r2SCAN meta-GGA predicts that densified glassy SiO2 with a single In interstitial (charge state 0, averaged over the lowest-energy site in each cell) (remark: this method missed its lab check; the glass is a bond-switching model) has a distance from In to its nearest atom of 2.77 Å.